DFT results

crystal & symmetry & theory & result \\
\hline
BaNbSbO$_{6}$ & P-31c & HSE06 hybrid DFT & theoretical least direct gap 4.21 eV; theoretical band gap with spin-orbit coupling 4.20 eV; theoretical least direct gap with spin-orbit coupling 4.20 eV \\
ZnV2S4 & Ima2 & r2SCAN meta-GGA & theoretical least direct gap 0.53 eV \\
SrCaCdAs2 & Cmc21 & HSE06 hybrid DFT & theoretical least direct gap 1.38 eV; theoretical band gap with spin-orbit coupling 1.31 eV \\
rubidium lanthanum plutonium telluride (Rb$_{2}$LaPuTe$_{4}$) & P2/m & r2SCAN+rVV10 & theoretical least direct gap 0.75 eV; theoretical band gap with spin-orbit coupling 0.60 eV \\